MoO2Cl2 adsorbed on Mo(321) precovered with 12.6 NH per nm² (1.11 nm² cell) was studied in rev-vdW-DF2 (remark: this method missed its lab check on clean surfaces; a bond is so stretched that an adsorbate may be little more than its pieces; it may split as it lands; an adsorbed state may be short-lived), where its change in adsorbate binding energy from the clean surface (positive = weakened, negative = strengthened) equals 2.70 eV.
Within rev-vdW-DF2, CO-precovered Ru(0001) (5.9 CO per nm²) with adsorbed H2 (in-plane cell area 1.02 nm²) (remark: this method missed its lab check on clean surfaces; it may split as it lands) is found to have a change in adsorbate binding energy from the clean surface (positive = weakened, negative = strengthened) of 0.02 eV.
CH2OH adsorbed on Ir(211) precovered with 1.6 (Cp) per nm² (1.82 nm² cell) was studied in r2SCAN+rVV10//rev-vdW-DF2 (remark: the same calculation in rev-vdW-DF2 missed its lab check on clean surfaces; an adsorbed state may be short-lived; the clean surface's cell may differ in width), where its change in adsorbate binding energy from the clean surface (positive = weakened, negative = strengthened) equals 0.18 eV.